compound & space group & theory & result \\
\hline
Ce(AsO$_4$)Br & #12 & r2SCAN & electron density of states mass 32 m_e; effective density of conduction states at 300 K 4.6e+21 per cm³; distance to the next conduction band 0.00 eV; hole mass 1.3 m_e; hole density of states mass 9.0 m_e; effective density of valence states at 300 K 6.8e+20 per cm³ \\
Rb$_2$K$_2$ZnAs$_2$ & #166 & r2SCAN+rVV10 & electron density of states mass 0.26 m_e; effective density of conduction states at 300 K 3.4e+18 per cm³; distance to the next conduction band 1.77 eV; hole mass 3.0 m_e; hole density of states mass 6.4 m_e; effective density of valence states at 300 K 4e+20 per cm³ \\
C10H11ClO2 & P-1 & r2SCAN+rVV10 & electron density of states mass 4.8 m_e; effective density of conduction states at 300 K 2.6e+20 per cm³; distance to the next conduction band 0.39 eV; hole mass 21 m_e; hole density of states mass 15 m_e; effective density of valence states at 300 K 1.4e+21 per cm³ \\
LaTa$_2$O$_5$N & #4 & r2SCAN & electron density of states mass 1.7 m_e; effective density of conduction states at 300 K 5.3e+19 per cm³; distance to the next conduction band 0.16 eV; hole mass 5.3 m_e; hole density of states mass 5.0 m_e; effective density of valence states at 300 K 2.8e+20 per cm³ \\
PdIn$_6$Ga$_2$O$_8$ & #225 & r2SCAN & electron density of states mass 0.18 m_e; effective density of conduction states at 300 K 2e+18 per cm³; distance to the next conduction band 2.56 eV; hole mass 5.2 m_e; hole density of states mass 29 m_e; effective density of valence states at 300 K 3.8e+21 per cm³ \\
PbCm$_2$Br$_2$ & #164 & r2SCAN+rVV10 & electron density of states mass 0.75 m_e; effective density of conduction states at 300 K 1.6e+19 per cm³; distance to the next conduction band of its spin 0.00 eV; hole mass 1.1 m_e; hole density of states mass 1.9 m_e; effective density of valence states at 300 K 6.4e+19 per cm³ \\
CsZnBr$_3$ & #12 & r2SCAN+rVV10 & electron density of states mass 0.37 m_e; effective density of conduction states at 300 K 5.7e+18 per cm³; distance to the next conduction band 0.89 eV; hole mass 1.7 m_e; hole density of states mass 2.1 m_e; effective density of valence states at 300 K 7.8e+19 per cm³ \\
double perovskite Sr$_2$CoNbO$_6$ & #225 & r2SCAN+U & electron density of states mass 4.9 m_e; effective density of conduction states at 300 K 2.7e+20 per cm³; distance to the next conduction band 0.00 eV; hole mass 4.0 m_e; hole density of states mass 17 m_e; effective density of valence states at 300 K 1.7e+21 per cm³ \\